Simulation summary

pristine TiN(100) surface, reaction SiCl3* → SiCl2* + Cl* (further dissociation; following Si2Cl6 → SiCl3* + SiCl3*; the grafted Si is bonded to no atom of the surface; SiCl3 = trichlorosilyl), 1.16 nm² surface cell
functional: transition-state theory on rev-vdW-DF2//r2SCAN+rVV10
remark: not checked against measurements; its electronic state is in doubt
log₁₀ of the first-order rate constant for barrier crossing at 100 °C, in s⁻¹: 4.0
log₁₀ of the first-order rate constant for barrier crossing at 200 °C, in s⁻¹: 6.0
log₁₀ of the first-order rate constant for barrier crossing at 300 °C, in s⁻¹: 7.2
log₁₀ of the first-order rate constant for barrier crossing at 400 °C, in s⁻¹: 8.1

OH-terminated α-cristobalite SiO2(101) with 4.9 OH nm⁻² as single silanols, reaction O-WF5* + HCOOH → O-WF4(O2CH)* + HF (co-reactant's ligand exchange; following O-H* + WF6 → O-WF5* + HF; the grafted W is bonded to one O of the surface), 1.63 nm² supercell
functional: transition-state theory on r2SCAN+rVV10
remark: this method missed its lab check on barriers; a higher saddle may lie on the way; the products lie above the transition state
common logarithm of the rate coefficient in s⁻¹ for reaction from the adsorbed state at T = 300 °C: 2.9
common logarithm of the rate coefficient in s⁻¹ for reaction from the adsorbed state at T = 400 °C: 4.2

β-Si3N4(0001) passivated by 6.0 NH2 and 6.0 NH per nm², etch step (*N)2(*NH)Si(NH2) + HF(g) + H2O(g) → (*N)2SiF(NH2)···*NH2 + H2O(g) (HF adding across the Si-N back bond (to *NH), with H2O as the proton's relay), 1.50 nm² surface cell
functional: transition-state theory on ωB97M-V//r2SCAN+rVV10 with a CCSD(T) cluster correction
remark: r2SCAN+rVV10 missed its lab check on barriers; a lower path may exist; the products lie above the transition state; this method's largest rise lies between other states
log10 of the unimolecular rate constant in s⁻¹ at 25 °C, adsorbed state to transition state: -13.5
log10 of the unimolecular rate constant in s⁻¹ at 250 °C, adsorbed state to transition state: -2.5
log10 of the unimolecular rate constant in s⁻¹ at 600 °C, adsorbed state to transition state: 3.3

otherwise clean GaN(10-10) with one Sc atom in the nearest like top site that isn't bonded to the site, reaction H* + H* → H2(g) (recombinative desorption) at two bonded surface atoms (Ga-H and N-H), 1.32 nm² surface cell
functional: transition-state theory on HSE06-D3(BJ)//r2SCAN+rVV10
remark: r2SCAN+rVV10 missed its lab check on barriers
log₁₀ of the first-order rate constant for barrier crossing at 700 °C, in s⁻¹: 1.3
log₁₀ of the first-order rate constant for barrier crossing at 900 °C, in s⁻¹: 3.4
log₁₀ of the first-order rate constant for barrier crossing at 1100 °C, in s⁻¹: 4.9